According to HISS, a C dangling bond (backed by three Si, a C adatom over a second-layer C) with N in place of the C near the interface of SiO2 on the polar faces of 4H-SiC (0.4 Å into the amorphous SiO2 from interface 1, the Si face, (0001), of 4H-SiC against SiO2) (remark: one site in one model; includes a wider rearrangement of the stack; not checked against measurements) has a passivation reaction energy (negative if exothermic) exchanging atoms with N2 molecules and graphite (Fermi level at mid-gap of 4H-SiC) of -0.39 eV.